First-principles data

gas-phase reaction Se(SH)2 → Se(SH) + SH by PBE0-D3(BJ) => length of the Se-S bond to the dissociating ligand before dissociation 2.189 angstrom, Σ(Wiberg-Mayer bond orders) to the leaving ligand 1.01, inverse compliance constant of the breaking bond 213 N/m, net charge on the dissociating ligand in the undissociated reactant from Bader analysis -0.12 e, D$_e$ to unrelaxed fragments 232 kJ mol⁻¹
β-Si3N4 (P63/m), C on Si's site next to P on Si's site, charge -3, atom: N with 1 P at 1.53 Å and 1 Si at 1.64 Å, 1.5 Å from the defect by r2SCAN ΔSCF (remark: such values missed their lab check) => N 1s BE shift referenced to the same crystallographic site in the pristine host -3.03 eV, N 1s core-level shift with respect to the site-averaged pristine bulk value -2.93 eV, initial-state N 1s binding-energy shift with respect to the corresponding site in the pristine crystal -2.91 eV, screening contribution to the N 1s binding-energy shift with respect to the corresponding site in the pristine crystal -0.12 eV
wurtzite-type Al$_{0.67}$Sc$_{0.33}$N(0001) capacitor with Ti-terminated TiN(111) electrodes at zero bias, 8 cation planes thick, ordered alloy with zigzag chains of the rarer cation, rock-salt TiN strained to fit the film, single domain, with 1/3 N added for each outermost cation at its top interface, at the bottom electrode by PBEsol on r2SCAN+rVV10 geometries (remark: the same calculation in r2SCAN+rVV10 missed its lab check; the electrode is strained by up to 5.6%; an interface reacted; carriers spilled into the film in r2SCAN+rVV10, so barriers and fields reflect a pinned band edge, not the interface; includes any change in the interface's bonding) => Φ$_n$(P away from electrode) − Φ$_n$(P toward electrode) -1.08 eV
F_O defect in melt-quenched amorphous InGaZnO$_4$ (quench rate: 270 K/ps), averaged over sites by DD-PBE0 (remark: a learned potential made the glass; not checked against measurements; the sites that gave a value needn't be typical) => O-vacancy filling reaction energy vs. ½F$_2$ (q$_{empty}$ = 0, q$_{filled}$ = +1, E$_F$ at CBM, favorable below zero) -3.98 eV, O-vacancy filling reaction energy vs. ½F$_2$ (q$_{empty}$ = +2, q$_{filled}$ = +1, E$_F$ at CBM, favorable below zero) -4.90 eV
wurtzite AlN co-doped with Ca (16.7% of cation sites) and Ti (16.7% of cation sites), (0001) layer biaxially strained by -2%, one quasi-random Al$_{32}$Ca$_8$Ti$_8$N$_{48}$ structure, one polar domain by DFT-PBEsol (remark: not checked against measurements) => piezoelectric tensor element e33 1.21 C/m², piezoelectric tensor element e31 -0.72 C/m², piezoelectric tensor element e15 -0.45 C/m², e31,f piezoelectric coefficient of a substrate-clamped film -1.26 C/m²
H atom transfer from adsorbed CH$_3$NH$_2$ to the Si-terminated CoSi$_2$(111) surface, leaving CH$_3$NH* by harmonic transition-state theory on optB88-vdW//rev-vdW-DF2 (remark: the same calculation in rev-vdW-DF2 missed its lab check on barriers) => log10(k$_1$/s⁻¹), forward step, T = 200 °C 4.8, log10(k$_1$/s⁻¹), forward step, T = 300 °C 6.2, log10(k$_1$/s⁻¹), forward step, T = 400 °C 7.2, log10 k$_b$ (s⁻¹ per site, unit coverages) at 300 °C 4.1, log10 of the fraction of gas-phase collisions with the surface that lead to reaction at 300 °C -1.0
the gas-phase dissociative ionization e⁻ + CHF2O → COF2 + H⁺ + 2 e⁻, parent molecule: difluoromethoxy radical by PBE0-D3(BJ)//ωB97X-D3(BJ) (remark: not checked against measurements) => 0 K thermochemical limit for the reaction 13.89 eV
the reaction MoO2(acac)2* + H* → MoO2(acac)* + Hacac* on Mo(110), Hacac: acetylacetone (enol), acac: acetylacetonate by harmonic transition-state theory on RPBE//rev-vdW-DF2 (remark: the saddle is only one stage's, and another may be higher; DFT didn't follow the whole path) => log10(k$_f$/s⁻¹) at 200 °C, per site at unit coverages -7.6, log10(k$_f$/s⁻¹) at 300 °C, per site at unit coverages -4.0, log10(k$_f$/s⁻¹) at 400 °C, per site at unit coverages -1.4, log10 k$_b$ (s⁻¹ per site, unit coverages) at 300 °C 5.2
the reaction CH2NH2* → CH2* + NH2* on Si-terminated hexagonal MoSi2(10-11) by r2SCAN+rVV10//rev-vdW-DF2 (remark: not checked against measurements; the surface itself rearranges) => reaction energy relative to isolated adsorbed species, without coadsorbate interactions -1.26 eV
gaseous CrOCl4, name: tetrachlorooxochromium by ωB97M-V//ωB97X-D3(BJ) (remark: not checked against measurements; spin-contaminated) => adiabatic electron affinity 5.29 eV
aqueous [YCl(OH)(H$_2$O)$_6$]⁺ ion, dodecahedral, S = 0 by B3LYP-D4/C-PCM with no outer waters => largest harmonic vibrational wave number ν̃ 3836 cm-1
Y replacing Ga at the 180° (10$\bar{1}$0) DW in wurtzite-phase GaN, IDB* zigzag wall, q = 0, 99 Å² of wall per defect by HSE06 on r2SCAN+rVV10 geometries (remark: not checked against measurements) => E$_b$ to the domain wall (positive if attractive) 0.141 eV, magnitude of the defect energy difference between the two domains 0.000 eV
dissociative electron ionisation of an isolated GeH$_3$(SiH$_3$) molecule into GeH$_2$(SiH$_3$)⁺, atomic hydrogen and 2 outgoing electrons by CCSD(T)//ωB97X-D3(BJ) (remark: not checked against measurements) => 0 K thermochemical limit for the reaction 11.00 eV
otherwise H-covered 4H-SiC(0001) with bilayer steps, reaction NH2* → NH* + H* (decomposition of an adsorbed fragment; the group's H moves to a surface C atom that is two bonds from its site) at two neighbouring atoms of a step's edge (C-NH2 and bare C), 2.62 nm² cell by HSE06-D3(BJ)//r2SCAN+rVV10 (remark: not checked against measurements; the reference surface relaxed to a lower form) => reaction energy (ΔE$_{rxn}$) -0.33 eV
amorphous WO$_3$ with 4.1 OH/nm² (model of the native oxide on W), reaction HfCp(OMe)3 → Hf(C5H5)(OMe)2* + OMe* (HfCp(OMe)3 = (cyclopentadienyl)trimethoxohafnium), surface cell area 1.46 nm² by HSE06-D3(BJ)//r2SCAN+rVV10 (remark: not checked against measurements; one patch of a glass that a learned potential made; other bonds change too) => final-state energy with products adsorbed, relative to reactants at infinite separation -1.45 eV
amorphous ternary oxide containing indium and gallium in a mole ratio of 1 to 1, In atom (bonded to 5 O at 2.04 to 2.23 Å), defect-free, melt-quenched sample 1 by r2SCAN with semicore states (remark: such values missed their lab check, which had only other elements; a learned potential made the glass) => indium-115 quadrupolar coupling C_Q 195 MHz